Formula	Symmetry	System	Method	Remark	Result
C15 TiCo2	-	Au_Co defect, 1 in 16	LDA	doubtful: it includes the strain energy of another functional's geometry	substitution energy 1.1 eV
Hf5CuZn4 intermetallic	P4/mmm	-	r2SCAN	-	cell volume per atom 17 Å³ per atom
Pd2In3 intermetallic	P-3m1	Cd_In defect (6-fold site), 1 in 18	MS-PBEl	doubtful: it includes the strain energy of another functional's geometry	substitution energy 0.3 eV
Hf4AlC2Se	P-6m2	Br_Se defect, 1 in 4	HSE06	-	substitution energy 1.7 eV
Sr2In intermetallic	P31m	Hg_In defect (6-fold site), 1 in 9	r2SCAN	-	substitution energy 0.0 eV
TaWGe2Si2	P4/mmm	-	PBEsol	-	heat of formation -0.3 eV atom⁻¹
tungsten molybdenum chromium carbide (W2Mo2CrC5)	Amm2	O_C defect (site 4 of 5), 1 in 25	HSE06	-	substitution energy -2.0 eV
chromium pentafluoride	C2/c	V_F[0] defect (site 3 of 3), 36-atom cell	r2SCAN+rVV10	-	average outward movement of the atoms coordinating the defect site 0.262 Å; largest displacement of a host atom 0.743 Å